Simulation summary

At the binary-encounter-Bethe (BEB) theory on Hartree-Fock orbitals with an ωB97M-V threshold level, gaseous ReBr4 (name: rhenium tetrabromide) (remark: not checked against measurements; Hartree-Fock's electronic state may differ from DFT's) shows a maximum total electron-impact ionization cross section of 19.1 Å² and an electron energy E_max at peak ionization cross section of 66 eV.

According to HSE06, interstitial Au in alpha-Al2O3 [R-3c] (with the pure elements as reservoirs) (remark: a lower state may be missing; the guest may have taken a host atom's site; not checked against measurements) has a formation energy with the Fermi level at midgap of 11.06 eV, an equilibrium charge state for a mid-gap Fermi level of 1 e, a formation energy at the VBM for charge state +4 of 0.70 eV, a formation energy at the VBM for charge state +3 of 1.90 eV, a formation energy at the VBM for charge state +2 of 4.12 eV and a formation energy at the VBM for charge state +1 of 7.01 eV.

At the one-shot HSE06 on r2SCAN+rVV10 orbitals and geometries level, a free-standing (110) film of 9 cation layers cut from rock salt (Fm-3m) ZnO (bare) (remark: this method missed its lab check; the k-mesh can miss a band edge) shows an IP (bulk VBM, average of both sides) of 6.60 eV.

According to r2SCAN, one F atom replacing one O atom in amorphous In-Ga oxide (In:Ga atomic ratio 1:5) (at an O site originally bonded to Ga at 1.91 Å, Ga at 2.06 Å, Ga at 2.07 Å, In at 2.33 Å, Fermi level at the conduction band minimum, against ½F2 and ½O2) (remark: a learned potential made the glass; not checked against measurements; one site in one model; in a larger cell the conduction band may take its electrons) has an energy of formation for charge state -1 of 0.90 eV.